Computed values

| Compound | Space group | Functional | E_f [eV per atom] |
|---|---|---|---|
| CuRu3Al2 | P-3m1, #164 | PW91 | -0.3 |